compound	symmetry	system	functional	remark	result
surface of dried amorphous SiO2, with exposed Si atoms under strain and 1.4 free OH per square nanometre	-	C atom (bonded to 2 H and 2 C; one of 2 alike) of intact adsorbed trimethyl(pyrrolidino)silane, areal coverage of 0.69 per square nanometer	PBEsol ΔSCF on r2SCAN+rVV10 geometries	its lab check passed, but had no case like this; one small patch, and a learned potential made the glass; the surface is metastable, as it has a lower form	C 1s BE (vs. E_vac of the adsorbate-free surface, one-point calibration to experiment) 290.74 eV
HfSi2	Cmcm	slip by [100] on (001), between atomic planes 1.82 Å apart, axes c < a < b	LDA on r2SCAN geometries	not checked against measurements	unstable stacking-fault energy, also relaxed sideways 1452 mJ/m²
Pd2Sb	Cmc21	r2SCAN structure, axes a < c < b	PBEsol + Boltzmann transport with a constant mean free path	the same calculation in r2SCAN missed its lab check; a component's sign depends on the scattering that is assumed	low-field ordinary Hall constant at 295 K for a field applied along the a direction (positive if hole-like) -11.3 ×10⁻¹⁰ m³/C; ordinary Hall effect (OHE) coefficient in a weak b-axis magnetic field at 295 K (negative for electrons) 5.02 ×10⁻¹⁰ m³/C; ordinary Hall resistivity per unit field ρH/B at 295 K for weak B along c (negative for electron-like conduction) 3.01 ×10⁻¹⁰ m³/C; directionally averaged low-field Hall coefficient R0 at T = 295 K -1.09 ×10⁻¹⁰ m³/C
gas-phase formation of Al(SiHCl2)(CH3)2 and CH4 from Al(CH3)3 and SiH2Cl2 by silylation	-	-	r2SCAN-D4//ωB97X-D3(BJ)	not checked against measurements	H(products) − H(reactants) at 298 K -9.9 kJ mol⁻¹